Q: What does DD-PBE0 on HSE06 geometries give for Co on Ti's site in rutile TiO2 in P42/mnm (charge +2, spin 3/2, about Cs symmetry, nucleus: Co with 6 O at 1.81 to 1.91 Å, part of the defect, 1.83 Å from the atom with the most spin) (remark: not checked against measurements; a lower, rearranged state exists)?
A: The quadrupole coupling eQVzz/h of ⁵⁹Co is 84.2 MHz.

Task: estimate the DD-PBE0 on HSE06 geometries result for Co in an interstitial position in α-Al2O3 in R-3c (charge +2, spin 3/2, about Ci symmetry, nucleus: Co with 6 O at 1.98 to 1.99 Å and 2 Al at 2.25 Å, part of the defect and with the most spin) (remark: not checked against measurements; the sign means little, as η is near 1).
Answer: quadrupole coupling eQVzz/h of ⁵⁹Co 142 MHz